Simulation summary

Calculations on a surface Al atom (bonded to 3 N, and to C of the adsorbate; 0.1 Å above the adsorbate-free surface's top heavy atom) beside intact adsorbed AlEt3 on clean AlN(10-10) (1.08 nm⁻² coverage) with r2SCAN ΔSCF on r2SCAN+rVV10 geometries (remark: its lab check passed, but had no case like this; partly dissociated, with a bond stretched by over 18%; its calibration, in a metal, may not carry over; at best metastable, as a reacted form is lower) yield an Al 2p3/2 binding energy (referenced to the vacuum level of the adsorbate-free surface, calibrated to one measured line) of 78.12 eV.
With HSE06, we obtain for missing O atom with 2 H atoms added, near the boundary of amorphous HfO₂ on amorphous SiO₂ (d_int = 2.7 Å (in a-HfO₂, from interface #1)) (remark: one site in one model; a metastable level; the glass itself may hold the carrier; this method missed its lab check) a trap energy E_T − E_V for the +2/+1 transition, with respect to the a-HfO₂ valence band of 4.68 eV, a trap energy E_T − E_V for the 0/-1 transition, with respect to the a-HfO₂ valence band of 5.08 eV and a trap energy E_T − E_V for the -1/-2 transition, with respect to the a-HfO₂ valence band of 4.63 eV.
With HSE06, we obtain for an In atom (bonded to 5 O at 2.04 to 2.48 Å; 4.1 Å from the defect's centre; 1.1 Å into the amorphous In3GaZn2O8 from the interface) at an O vacancy with added H (charge +3; 1.2 Å into the amorphous In3GaZn2O8 from the interface) in a stack of Al₂O₃ on In₃GaZn₂O₈ (both amorphous) (remark: one small model of the interface; includes a wider rearrangement of the stack; atoms move off their sites; the passivant doesn't stay bonded at the defect) a net charge on In from ground-state IAO population analysis of 1.23 e.
With HSE06 band edges on the r2SCAN+rVV10 line-up, we obtain for a shorted capacitor of polar (Pca21) Hf0.5Zr0.5O2 (111) between Ru(0001) electrodes (6 cation planes thick, ordered alloy, hcp Ru strained to fit the film, abrupt single-domain model, polarization counted from cubic fluorite, with In in place of all the outermost cations and 1/2 O removed for each outermost cation at its top interface, polarized away from the top interface) (remark: this method missed its lab check) a Schottky barrier for electrons Φ_Bn (P away from the contact) of 3.09 eV, an n-type SBH (polarization into the interface) of 2.43 eV, a hole SBH at the interface on the tail side of the polarization vector of 2.60 eV and an E_F − E_V at the interface that the polarisation points towards of 3.26 eV.
With BEEF-vdW on rescaled rev-vdW-DF2 geometries, we obtain for nitrogen in-diffusion at the Al-terminated (001) surface of θ-CuAl₂ (7 N adatoms per cell (9.6 per nm²), the least tightly bound one going from its lowest-energy adsorbed state to its lowest-energy absorbed state up to 2.15 Å deep, the rest staying on the surface) (remark: not checked against measurements; the layer reconstructs the surface, and other reconstructions may be lower; metastable, as a structure with another adatom moved lies lower; a whole plane shifted sideways, so it may depend on the slab's size; a lower route may have been missed; a lower minimum on the outer side makes the barrier from there higher; not the effective barrier, as the route passes a lower minimum that would trap the atom) an E_TS − E_IS without zero-point energy of 0.43 eV.
With PBEsol on r2SCAN geometries, we obtain for an interstitial Ag impurity in hydrogenated silicon carbonitride dielectric (amorphous SiCN:H, [H] = 21 at.%) (Fermi energy at midgap) (remark: not checked against measurements; the glass is a bond-switching model; no lower charge was tried; the guest binds to a flaw of the glass in some cells) a ground-state charge state of -1 e.
Calculations on perovskite-type SrZrO₃ in which zinc replaces 1 of the zirconium atoms and lanthanum replaces 2 of the strontium atoms in 8 formula units (most stable arrangement identified, P1 cell fully relaxed at 0 GPa) with DD-PBE0 on r2SCAN+rVV10 geometries (remark: not checked against measurements) yield a calculated band-gap energy of 5.04 eV.
With r2SCAN, we obtain for HfSi₂ [Cmcm, orthorhombic] (C49 structure, axes c < a < b, in tension along [010], other stresses relaxed) a lowest normal-mode frequency of a small supercell at tensile strain ε = 17.5% (centre-of-mass translations omitted, negative for an unstable mode) of 1.75 THz.
Calculations on Mo at the Σ7(321)[-111] symmetric tilt GB in fcc Ir (on Ir sites, solute coverage 3.62 atoms/nm²) with PBEsol + spin-orbit coupling + Landauer transport (remark: the same calculation in r2SCAN missed its lab check on pure metals' clean boundaries; the solute hardly binds there; the solute's site lies off the boundary plane; may not be converged) yield a ΔRA relative to the clean boundary of 0.195 fΩ m², an AR of 0.938 fΩ m², a R̄ of 64.2 % and a ballistic Landauer conductance per unit area of 0.6846 ×10¹⁵ S/m².
Calculations on an adsorbed iridium cluster of 2 atoms on clean monoclinic ZrO₂(-111) with r2SCAN+rVV10 (remark: this method missed its lab check; reactions weren't searched for, so a lower one may exist) yield an energy of the surface-bond-breaking configuration relative to the lowest-energy intact configuration of -0.18 eV.
With RPBE on r2SCAN+rVV10 geometries, we obtain for a shorted metal/AlN/metal structure ((0001)-oriented wurtzite film, Ru(0001) electrodes) (8 cation planes thick, hcp Ru strained to fit the film, abrupt single-domain model, with 2/3 N added for each outermost cation at its top interface, polarized away from the top interface) (remark: not checked against measurements; sensitive to the k-mesh in the reference capacitor) a change in electron barrier height at the top interface relative to the stoichiometric interface of -1.15 eV.
Calculations on the recoil ejection of F from the surface of TiN(100) with each replaced N exchanged for 3 F, 2.8 per nm², starting from the bare surface (7.93 eV F recoil perpendicular to and away from the surface, site 2.13 Å below the outermost atom, 4 F–Ti surface bonds, cell area 0.71 nm², 0 K, one run) with r2SCAN molecular dynamics (remark: the fragment may still share charge with the slab where its flight was stopped) yield a potential energy gained by the system at time 6.05 fs of 0.33 eV, a potential energy gained by the system at time 12.34 fs of 1.18 eV, a potential energy gained by the system at time 17.98 fs of 2.11 eV, a potential energy gained by the system at time 25.53 fs of 3.15 eV, a potential energy gained by the system at time 34.14 fs of 4.08 eV and a potential energy gained by the system at time 43.79 fs of 4.80 eV.
Calculations on N_O + H near the interface of amorphous HfO₂ on amorphous InGa₃Zn₂O₈ (d_int = 2.3 Å (in a-InGa₃Zn₂O₈, from interface #1)) with HSE06 (remark: one site in one model; the passivant doesn't stay bonded at the defect; its depth differs with its charge) yield a net spin moment of the cell at charge +5 of 1 μB and a Hirshfeld spin population of the most spin-polarized atom, N, charge state +5 of 0.53 μB.
Calculations on the Si–Hf complex (Si_Y–Hf_Y) in C-type Y₂O₃ (charge 0, C1 symmetry, local vibrational mode: the 3rd highest of 3) with HSE06 at r2SCAN's lattice (remark: its lab check passed, but had no case like this) yield an ω_harm of 710 cm-1.
With r2SCAN+rVV10//rev-vdW-DF2, we obtain for the dissociation of adsorbed CH₃CH(CH₃)OH into adsorbed CH₃CH(CH₂)OH and H on C₂H₅-precovered Ru(0001) (4.9 C₂H₅ per nm²) (1.02 nm² of surface per periodic cell) (remark: the same calculation in rev-vdW-DF2 missed its lab check on clean surfaces' barriers; the layer has a lower arrangement that the search missed; the search may have missed a lower arrangement of the layer; any barrier to entering the layer is left out) a transition-state energy referenced to the vapor-phase reactant of 0.07 eV.
Calculations on an Ag-on-Si substitution (Ag_Si) in 3C-SiC [F-43m, cubic] (3C polytype, charge -2, spin 1/2, about C3v symmetry, nucleus: C with 4 Si at 1.87 to 1.91 Å, 2.9 Å from the atom with the most spin, mean of 3 alike) with DD-PBE0 on HSE06 geometries yield a ¹³C isotropic hyperfine parameter a_iso of 14.2 MHz, an anisotropic ¹³C HFC A_aniso (A∥ = A_iso + 2A_aniso) of 3.39 MHz and a net spin within the atom's Voronoi cell of 0.031 electrons.
With r2SCAN ΔSCF on r2SCAN+rVV10 geometries, we obtain for a C atom (bonded to O and 3 C) of intact adsorbed tBuOH on Cu(111) (clean surface) (1.14 nm⁻² coverage) (remark: not checked against measurements) an initial-state part of the C 1s shift (relative to C bonded to O and 3 C in gaseous tBuOH, after adding the adsorbate-free surface's work function) of 1.49 eV.
Calculations on a surface O atom (bonded to 2 Ti, and to Hf of the adsorbate; 0.9 Å below the adsorbate-free surface's top heavy atom) beside intact adsorbed HfI4 on hydroxylated anatase TiO2(001), with 4.7 terminal OH per nm² (coverage 0.78 per nm²) with r2SCAN ΔSCF on r2SCAN+rVV10 geometries (remark: its lab check passed, but had no case like this; the real surface's full reconstruction is left out) yield an O 1s binding energy (referenced to the vacuum level of the adsorbate-free surface, calibrated to one measured line) of 535.88 eV, an O 1s CLS relative to the substrate component of 0.23 eV, an O 1s core-level shift excluding final-state screening, relative to the same line of the substrate of 0.16 eV and a core-hole screening contribution to the O 1s BE shift relative to the substrate signal of 0.07 eV.
Calculations on a Zn atom (bonded to 4 O; 3.84 Å from the defect) at interstitial H (charge +1; as a hydroxyl; nearest metals Zn at 2.4 Å, Zn at 2.4 Å, Zn at 2.5 Å, Zn at 2.8 Å and Zn at 2.8 Å) in non-crystalline In-Zn oxide of metal composition In:Zn = 1:5 with r2SCAN (remark: not checked against measurements; a learned potential made the glass; without the cell's charged background, about 0.2 eV higher per unit of positive charge; with the core hole its sign may differ) yield a Zn 1s BE shift (initial state only) vs. mean Zn BE of the defect-free film of 0.15 eV and an initial-state chemical shift of the Zn 1s XPS binding energy from the same atom's defect-free value of 0.07 eV.
Calculations on the aqueous species Mg(C₂H₅O₇P₂)(H₂O)₄⁻ (octahedral, singlet, ligand bound by 2 phosphoryl O, protonated at alcohol O and phosphoryl O; ligand, in any protonation state: 1-hydroxyethane-1,1-diphosphonate) with ωB97M-V/SMD//B3LYP-D4 with no outer waters yield an IAO partial charge of Mg of 1.64 e, an IAO-based charge of coordinated 1-hydroxyethane-1,1-diphosphonate of -2.66 e, a ⟨q_IAO⟩ of the H₂O ligands of 0.00 e and a maximum hydrogen IAO charge of 0.432 e.
With r2SCAN on PBEsol geometries, we obtain for randomly placed Rh atoms on Mo sites in Mo [Im-3m] (3.0 per 100 lattice sites) an electronic density of states at the Fermi energy, N(E_F) of 0.63 states/(eV atom).
Calculations on Cu on Zn's site next to Li on Zn's site in wurtzite ZnO [P63mc] (charge -1, spin 1/2, about Cs symmetry, nucleus: Zn with 4 O at 1.95 to 1.98 Å, 3.25 Å from the atom with the most spin) with r2SCAN on HSE06 geometries (remark: the isotropic part lacks core polarization) yield an isotropic hyperfine coupling constant of ⁶⁷Zn of 1.31 MHz and a Zn-67 anisotropic HFCC A_dip (A∥ = A_iso + 2A_dip) of 0.58 MHz.
With r2SCAN molecular dynamics, we obtain for one impact of a neutral 15 eV Ar atom on clean Ge(100)-p(2×2) with buckled dimers (at normal incidence, aiming point 0.1 Å from the highest Ge atom, line of incidence 0.10 Å from surface Ge and 1.87 Å from Ge at a depth of 1.6 Å, substrate at 0 K) (remark: not checked against measurements; the slab is thin for this impact; not converged with the k-mesh; one trajectory, not a mean) a broken-bond count in the slab among the atoms that remain, after relaxation of 5 and a number of bonds formed anew between the slab's remaining atoms, relaxed structure of 11.
With rev-vdW-DF2, we obtain for the reaction Ni(dmap)* + H* → Ni* + Hdmap* on Al-terminated NiAl(100) (Hdmap: 1-dimethylamino-2-propanol, dmap: 1-dimethylamino-2-propoxide) (remark: this method puts whole depositions too far uphill) a reaction energy with each species adsorbed separately of 1.76 eV.
With HISS, we obtain for a-InGaZnO₄:F_i (site where it relaxes to a fluoride ion in charge state -1, d(F–In) = 2.10, 2.32 Å, d(F–Zn) = 2.24 Å, E_F = E_CBM, μ_F = ½E(F₂)) (remark: a learned potential made the glass; not checked against measurements; one site in one model; includes a lasting rearrangement of the glass) an E^f (q = -1) of -4.14 eV.
Calculations on a C atom (in C7H6O; bonded to H and 2 C; one of 5 alike) of reacted benzaldehyde (turned into C8H9O (with CH3 from the slab, on Si)) on TMS-functionalized α-cristobalite SiO₂(101) with 2.4 O-TMS and 2.4 OH per nm² (0.61 nm⁻² coverage) with r2SCAN ΔSCF on r2SCAN+rVV10 geometries (remark: not checked against measurements; one of several forms of this termination; other products may be lower) yield a core-level C 1s binding-energy shift (relative to C bonded to H and 2 C in gaseous benzaldehyde, a mean over 5 such atoms) of -1.62 eV, an initial-state part of the C 1s shift (relative to C bonded to H and 2 C in gaseous benzaldehyde, a mean over 5 such atoms) of -0.81 eV and a final-state (screening) part of the C 1s shift (relative to C bonded to H and 2 C in gaseous benzaldehyde, a mean over 5 such atoms) of -0.81 eV.
With PBE0-D3(BJ) on r2SCAN+rVV10 geometries, we obtain for the reaction Se-Se + CH3OH → Se-OCH3 + H-Se of one molecule with one Se-Se bond in amorphous GeSe2 (at one 2.38 Å bond picked for a low transition state, with the attacked Se bonded to 1 Ge and 1 Se, and the leaving Se to 1 Ge and 1 Se at an angle of 96° to the bond) (remark: barely checked against measurements; a learned potential made the glass; probably about 0.2 eV too low, to judge by coupled cluster on molecules; a higher saddle may lie on the way; counted from a lower form of the glass) a reaction barrier measured from the free molecule and the empty glass of 1.49 eV.
Calculations on a Ru_Si substitutional defect at the Σ5 (310)[001] symmetric tilt GB in CoSi₂ (fluorite) (A = 0.89 nm² per solute) with PBEsol (remark: not checked against measurements; the fracture surfaces are metastable) yield a solute-induced change in the work of separation per solute atom in the Rice-Wang model, solute staying where cleavage leaves it (negative = embrittling) of 0.45 eV.
Calculations on the hydrogen interstitial (H_i) in the vicinity of the interface between HfO₂/SiO₂ and Si₀.₅Ge₀.₅(001) coherently strained to silicon (interface 1 (upper Si₀.₅Ge₀.₅(001) against SiO₂) + 1.3 Å into a-SiO₂, 1 Si bonds at charge +1, 1 Si bonds at charge -1) with TASK (remark: one site in one model; one charge is only metastable; its rebonding leaves an atom further out short of a bond; not converged with the cell's size; the same calculation in HSE06 missed its lab check) yield an energy of the +1/-1 transition level relative to the valence-band edge of Si₀.₅Ge₀.₅ of -0.19 eV.
Calculations on polar orthorhombic (Pca21) Hf0.5Zr0.5O2 ((101) film at -1% biaxial strain, one quasi-random Hf16Zr16O64 cell, uniform polarization reversal with the polar and spacer layers swapping roles) with r2SCAN+rVV10 yield a mean anion–cation relative displacement of 0.590 Å and a path-averaged Z* per anion of -1.97 e.
With PBE0-D3(BJ)/SMD//B3LYP-D4, we obtain for the aqueous cleavage of the Si-Br bond of Si(SiH3)3-Br (a cluster model of silicon after a halogen's etch) by water (1 further explicit water, in pure water, associative path) (remark: this method missed its lab check; no saddle was found, so a constrained structure stands in for it) a free-energy change from the separated reactants to the second transition state (Si–Br bond scission accompanied by hydrogen transfer) at 25 °C of 70.7 kJ mol⁻¹.
With optB88-vdW//rev-vdW-DF2, we obtain for the Mo(CO)₆/SiH₃CH₃ process 5 Mo(CO)₆ (gas) + 3 SiH₃CH₃ (gas) -> Mo₅Si₃ (solid) + 30 CO (gas) + 3 H₂ (gas) + 3 CH₄ (gas) (remark: this method missed its lab check, putting depositions too far uphill) an electronic reaction energy ΔE_r of 21.59 eV, a Gibbs free energy of reaction at 200 °C and 1 bar partial pressure of each gas of 1.56 eV, a Gibbs free energy of reaction at 300 °C and 1 bar partial pressure of each gas of -2.28 eV and a Gibbs free energy of reaction at 400 °C and 1 bar partial pressure of each gas of -6.07 eV.